Simulation summary

compound & case & theory & remark & result \\
\hline
shorted FeCAP made of (001)-oriented Pca21 Hf$_{0.5}$Zr$_{0.5}$O$_2$ and (111)-oriented, tantalum-terminated TaN electrodes & 8 cation planes thick, ordered alloy, rock-salt TaN strained to fit the film, abrupt single-domain model, polarization counted from cubic fluorite, with 1/2 O removed for each outermost cation at its top interface, at the bottom electrode & PBEsol on r2SCAN+rVV10 geometries & the same calculation in r2SCAN+rVV10 missed its lab check; an electrode reconstructed; includes any change in the interface's bonding & switching-induced shift of the electron injection barrier (P away from minus toward the electrode) -0.78 eV \\
a-Ga-Zn-O (cation ratio Ga:Zn = 5:1) & O atom (of a hydroxyl; neighbours Ga at 1.93 Å (which has 4 O), Zn at 2.18 Å (3 O), Ga at 2.23 Å (5 O); H at 1.008 Å; 1.01 Å from the defect) at interstitial H (charge -1; as a hydroxyl; nearest metals Ga at 2.4 Å, Ga at 2.6 Å, Zn at 2.6 Å, Ga at 2.7 Å and Zn at 2.9 Å) & r²SCAN & not checked against measurements; a learned potential made the glass; metals trap two of the electrons; includes a lasting rearrangement of the glass; without the cell's charged background, about 0.2 eV higher per unit of positive charge; with the core hole its sign may differ & O 1s XPS binding energy shift (initial-state approximation) referenced to the mean of all O sites in the defect-free film 1.24 eV; defect-induced initial-state shift in the O 1s binding energy of the same atom 1.18 eV \\